crystal	space group	system	method	remark	electron band mass [m₀]
Mg2CdPbF8	I4/mmm	-	PBEsol	doubtful	1.98
In2ScAlO6	R3	-	BLYP	-	0.29
In5GaAl2P6Sb2	Fmm2	-	SCAN	-	0.08
Ge3Sb2Se2STe3	Cm	-	LDA	-	0.15
K4Mg4Sb3As	I4mm	-	PBEsol	-	0.15
CdCl2	R-3m	sheet, 2 layers	r²SCAN	-	0.42
Sn2GeSi	R3m	-	r²SCAN	doubtful: the gap is so narrow that the bands may be inverted	0.02
La8O8TeSSe2	C2/m	-	PBEsol	doubtful	0.86
As3SbSe3Te3	-	free-standing 2D crystal	revPBE	-	0.10
CrSiTe3	R-3	free-standing 2D crystal, 2L	r2SCAN+rVV10	-	0.35
Sc3In2N5	Immm	-	PBEsol	doubtful	0.46
ScBiSb2Te6	Cm	-	LDA	-	0.36